We ran r2SCAN+U+rVV10 on the (100) surface of NaMnVO4 (space group Pnma) and found that its specific surface energy is 0.93 J/m2.

We ran r2SCAN on LiYF₄ (lithium yttrium tetrafluoride) (space group I4₁/a, No. 88) and found that its crystal density is 4.00 g/cc, its decomposition energy (negative if stable) is -10 meV/atom and its cohesive energy per atom is 5.59 eV atom⁻¹. Experimentally, LiYF4 (I41/a) has a density of 3.99 g/cm³ (scheelite, 300 K).

When Al₂Se₃ (dialuminum triselenide) (space group Cc, No. 9) is calculated with r2SCAN, the rigidity modulus is 23 GPa and the Young's modulus E is 56 GPa.

We ran r2SCANh on GeTc₂O₆ (space group P4₂/mnm, No. 136) and found that its calculated bandgap energy is 2.23 eV.

We ran r2SCAN on Sr₄ScO₅ (space group P3̄m1, No. 164) and found that its formation energy is -2.98 eV atom⁻¹.

We ran r2SCAN+rVV10 on Ni₄AgZn₄Al (space group P4/mmm, No. 123) and found that its K0 is 156 GPa.

We ran r2SCAN on NbFe₆Al₅ (space group P2/m, No. 10) and found that its K0 is 126 GPa.

When SnMo₂Se₅ (space group P2₁, No. 4) is calculated with r2SCAN+rVV10, the net magnetic moment μ is 0.00 Bohr magnetons per atom.

We ran r2SCAN on Zn₄CoMnGe₃Te₉ (space group Cm, No. 8) and found that its decomposition energy (negative if stable) is 76 meV/atom.

When Lu₂SiBr₂ (space group P3̄m1, No. 164) is calculated with r2SCAN+D4, the calculated bandgap energy is 0.09 eV.

When AgGeTe₂ (space group C2/m, No. 12) is calculated with r2SCAN+rVV10, the crystal density is 6.18 g/cc, the cohesive energy per atom is 3.14 eV atom⁻¹ and the N(EF) is 0.128 per eV per atom.

When Cd₃MnFe₄Ga₄S₁₆ (space group P4̄2m, No. 111) is calculated with r2SCAN, the K0 is 41 GPa.